Calculated properties

DFT-r2SCAN run on rhombohedral rubidium tantalate in #148 finished: formation energy = -2.85 eV/atom
DFT-PBE run on hexagonal Ba5In5Bi in #187 finished: density = 5.97 g/cm³, energy above competing phases = 34 meV/atom, cohesive energy = 2.69 eV/atom, states at Fermi level = 0.31 per eV per atom
an independent-particle absorption spectrum (r2SCAN+rVV10, shifted to HSE06's gap) run on tetragonal lithium tetrachloroaluminate in #82, gap: HSE06, wavelength: 589, thickness: 500 finished: Abbe number = 52.5
DFT-r2SCAN run on MoPN in Pmn21 finished: density = 6.30 g/cm³, energy above competing phases = 97 meV/atom
DFT-r2SCAN run on cubic LuY3Te4 in #221 finished: formation energy = -1.44 eV/atom
PET-MAD, in a cluster expansion on structures that the potential relaxed and DFT didn't run on cubic K2TaSbO6 in #225, pair: Sb Ta finished: disordering temperature by a learned potential's cluster expansion = 1760 K, temperature of full disorder by a learned potential's cluster expansion = 1790 K, share of antisites at 1000 K by a learned potential's cluster expansion = 0.6 %, ordering energy by a learned potential's cluster expansion = 22 meV per atom
isotropic Eliashberg theory in r2SCAN run on LaPdSi3 in I4mm finished: superconducting temperature by isotropic Eliashberg theory = 0.4 K [experiment: superconducting temperature = 2.6 K (BaNiSn3 type)]
anisotropic Eliashberg theory in PBEsol run on cubic RaBa in #227 finished: superconducting temperature by anisotropic Eliashberg theory = 0.0 K
DFT-r2SCAN run on rhombohedral B2SeS in #160 finished: electron mass in the lightest direction = 0.35 mₑ, electron mass in the heaviest direction = 1.27 mₑ, density-of-states mass of the electrons = 3.04 mₑ, electrons' distance to the next band at their edge = 0.96 eV, electrons' least distance to the next band, among the states near their edge = 0.46 eV, hole mass in the lightest direction = 0.30 mₑ
r2SCAN+rVV10 run on Be2B3P7O24 in C222 finished: calculated band gap = 7.08 eV
r2SCAN, for the best-conducting or the mean polarisation run on Ni3S8 in R-3, wavelength: 633, thickness: 200 (remark: above a zero of ε1 at 0.76 eV that is too damped to count) finished: energy of the lowest plasmon for the best-conducting or the mean polarisation = 22.11 eV
DFT-r2SCAN run on KCu8Se2 in Cmmm finished: density = 6.77 g/cm³, cohesive energy = 3.63 eV/atom, states at Fermi level = 0.232 per eV per atom
DFT-r2SCAN run on orthorhombic Sc2OsB2 in #71 finished: volume = 12.8 Å³/atom
DFT-r2SCAN run on PbHfO3 in R3c finished: formation energy = -2.78 eV/atom
DD-r2SCANH run on orthorhombic beryllium titanate in #26 finished: calculated band gap = 5.81 eV
r2SCAN+rVV10 run on trigonal Y2PdTe2 in #164 finished: formation energy = -1.02 eV/atom